{"formula": "Si(100)-(2×1), with one Br on each dimer atom", "case": "one impact of a neutral 25 eV Kr atom, incident along the normal, aimed at a point 0.1 Å from the highest Si atom, on a line that passes 0.77 Å from Br 2.1 Å above the top and 0.10 Å from Si at the top, slab at 0 K, depths below the host's highest atom, negative above it", "xc": "r2SCAN molecular dynamics", "remark": "one trajectory, not a mean", "distance from the projectile to its nearest atom (at 59.9 fs) [Å]": 2.66, "distance from the projectile to its nearest atom (at 90.3 fs) [Å]": 2.54, "distance from the projectile to its nearest atom (at 215 fs) [Å]": 3.31, "distance from the projectile to its nearest atom (at 340.5 fs) [Å]": 3.86, "distance from the projectile to its nearest atom (at 424.5 fs) [Å]": 3.59, "distance from the projectile to its nearest atom (at 550.5 fs) [Å]": 3.79}